Computed values

Within DFT (PBEsol), a 2D sheet of MnFeP$_2$Se$_6$ is found to have a largest spin moment on one atom of 3.902 μB.
Within TPSS, Hf$_3$TiNb$_2$N$_6$ [C2/m] (-3% axial strain in the [001] direction) is found to have a calculated band gap of 0.0 eV.
Within MACE-MPA-0 (machine-learned potential), SrSnTi$_2$O$_6$ [Amm2] (remark: without LO-TO splitting) is found to have a highest zone-center phonon of 687 cm-1.
In$_2$NAs [Pmn2$_1$] (+3.6% biaxial strain in (001), no Poisson relaxation) was studied in PBE0 (remark: doubtful: the step to a band edge, which was taken from another method's bands, may not hold here), where its calculated band gap equals 0.0 eV.
Within PET-MAD-S 1.6 (machine-learned potential), Cd2Zn6S7Se [Cm] is found to have a volume of 21 Å³/atom.
Within HSE06@PBE, SrSn$_3$O$_4$ [Cm] (in the unit cell of BaSn$_3$O$_4$) is found to have a calculated smallest direct gap of 1.361 eV.
A 2D sheet of SnZnS$_2$ (in the unit cell of SnZnSe$_2$) was studied in DFT (r2SCAN), where its hole mass (harmonic mean over directions) equals 1.296 m_e.
Within SevenNet-l3i5 (machine-learned potential), Ge$_7$C [P$\bar{4}$3m] is found to have a lowest optical phonon at the zone centre (negative if imaginary) of 68.51 cm⁻¹.